{"compound": "initially bare InP(110) surface at HCl coverage of 8.2 nm⁻²", "system": "A = 1.47 nm² per surface cell", "method": "r2SCAN+rVV10", "remark": "a rebuilt layer, which a real surface needn't reach", "mean Bader charge (added H bonded to 1 P) [e]": -0.46, "mean H-P bond length (added H bonded to 1 P) [Å]": 1.412}
{"compound": "Ag single atom on freestanding graphene with a V6 hole (one C6 ring removed) edged by 6 substitutional N atoms", "method": "rev-vdW-DF2 on r2SCAN+rVV10 geometries", "remark": "the same calculation in r2SCAN+rVV10 missed its lab check", "binding energy (at its deepest site, against the free atom, positive if bound) [eV]": 2.96, "energy relative to an adatom on the pristine sheet (at its deepest site) [eV]": -2.80}
{"compound": "reaction IrCp(CO)* → Ir(CO)* + (Cp)* on Ir(211)", "method": "harmonic transition-state theory on rev-vdW-DF2", "remark": "this method missed its lab check on barriers; no saddle, as the path falls straight to the products", "log10 of the forward rate constant in s⁻¹ (200 °C)": 9.4, "log10 of the forward rate constant in s⁻¹ (300 °C)": 10.0, "log10 of the forward rate constant in s⁻¹ (400 °C)": 10.5, "log10 of the backward rate constant in s⁻¹ (300 °C, per site at unit coverages)": 5.8}
{"compound": "polar orthorhombic (Pca21) HfO2 with Ce on 6.25% of the cation sites", "system": "(001)-oriented film at -2% biaxial strain, single Hf30Ce2O64 special quasirandom structure, lowest unconstrained polarization-switching path found for 32 formula units", "method": "r2SCAN", "remark": "not checked against measurements; the path passes a structure below both polar states", "switching barrier [meV per formula unit]": 36.3}
{"compound": "amorphous Ga-Zn mixed oxide with a molar Ga-to-Zn ratio of 2:1", "system": "O atom (bonded to 2 Ga and 1 Zn at 1.79 to 2.17 Å), pristine, quenched model 2", "method": "HSE06 on r2SCAN geometries", "remark": "such values missed their lab check; a learned potential made the glass", "quadrupole coupling C_Q of ¹⁷O [MHz]": 4.49}
{"compound": "GaF3(01-12) at its fivefold site", "system": "ligand transfer F* + Si(CH3)4 → CH3* + SiF(CH3)3, which hands CH3 to a top Ga atom (originally bonded to 5 F), 2.01 nm² cell", "method": "RPBE//r2SCAN+rVV10", "remark": "not checked against measurements", "adsorption energy before reaction (negative if bound) [eV]": 0.08, "reaction energy (from the separated reactants to the separated products) [eV]": 0.01, "reaction energy (from the separated reactants to the adsorbed products, before desorption) [eV]": -0.20, "desorption energy of the gaseous product [eV]": 0.21}
{"compound": "a free-standing (112) film of 6 cation layers cut from anatase (I41/amd) TiO2", "system": "with 1 HCl taken up on each face per 29 Å² cell", "method": "PBEsol on r2SCAN+rVV10 geometries", "remark": "not checked against measurements; sensitive to the arrangement of H", "magnitude of the difference between its faces' vacuum levels [eV]": 0.01}
{"compound": "α-cristobalite SiO2(101) surface with 4.9 single silanols/nm²", "system": "etch step (*CH2)(*O)2SiF + H2O(g) → (*CH2)(*O)SiF(OH) + *OH (H2O breaking the Si-O back bond; CH2 in place of one of the site's O neighbours), 1.63 nm² slab model", "method": "HSE06-D3(BJ)//r2SCAN+rVV10 with a ωB97M-V cluster correction", "remark": "not checked against measurements", "adsorption energy before reaction (negative if bound) [eV]": -0.62, "reaction energy (from the separated reactants to the product) [eV]": -0.01}
{"compound": "gaseous phenol", "method": "ωB97M-V//ωB97X-D3(BJ)", "change in the cation's energy on relaxing from the neutral's geometry [eV]": -0.22}
{"compound": "hafnium dioxide", "space_group": "Pca21, #29", "system": "F(O), most stable geometry for each charge state", "method": "HSE06", "remark": "not checked against measurements", "change in formation energy at a hydrostatic volume change of -1.5% (charge -1, Fermi level at the valence band top) [meV]": 90, "change in formation energy at a hydrostatic volume change of +1.5% (charge -1, Fermi level at the valence band top) [meV]": -94, "change in formation energy at -2% biaxial strain in the (001) plane (charge -1, Fermi level at the valence band top) [meV]": -102, "change in formation energy at +2% biaxial strain in the (001) plane (charge -1, Fermi level at the valence band top) [meV]": -29, "change in formation energy at -1% strain under uniaxial stress along [100] (charge -1, Fermi level at the valence band top) [meV]": -25, "change in formation energy at +1% strain under uniaxial stress along [100] (charge -1, Fermi level at the valence band top) [meV]": 13}
{"compound": "clean Cu(111)", "system": "benzoic acid adsorbed, slab cell with a surface area of 0.88 nm²", "method": "transition-state theory on optB88-vdW//r2SCAN+rVV10", "remark": "not checked against measurements", "Arrhenius activation energy of molecular desorption (250 °C) [eV]": 0.74, "log10 of the rate constant of molecular desorption in s⁻¹ (150 °C)": 8.2, "log10 of the rate constant of molecular desorption in s⁻¹ (250 °C)": 9.9, "log10 of the rate constant of molecular desorption in s⁻¹ (350 °C)": 11.0, "log10 of the rate constant of molecular desorption in s⁻¹ (450 °C)": 11.8}
{"compound": "polar o-HfO2 co-doped on the cation sublattice with La (3.12%) and Nb (3.12%)", "system": "stress-free, one SQS (Hf30LaNbO64), homogeneous switching, polar layers become spacers and spacers become polar", "method": "PBEsol", "remark": "not checked against measurements", "energy of the reversed state relative to the start, with the dopants left in place [meV per formula unit]": 0.5, "spontaneous polarization (half the charge switched along c) [μC/cm²]": 53.5}
{"compound": "interstitial N2 in amorphous Ga-Zn-O (Ga:Zn = 1:2)", "system": "site next to a void, relaxing at q = 0 to an N2 molecule with no N–metal bonds, Fermi level at the CBM, referenced to gas-phase N2", "method": "HISS", "remark": "a learned potential made the glass; not checked against measurements; without dispersion; one site in one model; includes a lasting rearrangement of the glass", "formation energy (charge 0) [eV]": 0.33}
{"compound": "the aqueous equilibrium [RuO(H2O)5]²⁺ ⇌ [Ru(OH)3(H2O)3]⁺ + H⁺", "method": "r2SCAN-D4/SMD//B3LYP-D4 with 12 explicit outer waters", "remark": "the same calculation in ωB97M-V/SMD missed its lab check; the method's mean absolute error on like measurements is 2.6 log units", "pKa at 25 °C": -2.8}
{"compound": "monoclinic ZrO2", "space_group": "P21/c", "system": "Cl on O's site next to F on O's site, in its lowest form at each charge", "method": "r2SCAN", "remark": "the supercell may bias an open shell's anisotropy; not checked against measurements", "slope of the formation energy with tensile biaxial strain in the (001) plane (charge +1, Fermi level at the valence band top) [meV/%]": -202, "slope of the formation energy with tensile strain under uniaxial stress along [100] (charge +1, Fermi level at the valence band top) [meV/%]": 15}
{"compound": "bare wurtzite ZnO(10-10)", "system": "reaction Zn* + CH3SH(g) → Zn(SCH3)* + H* (on O) at a top Zn atom (originally bonded to 3 O), 1.34 nm² cell", "method": "RPBE//r2SCAN+rVV10", "remark": "not checked against measurements", "reaction energy of the ligand's uptake [eV]": -1.32}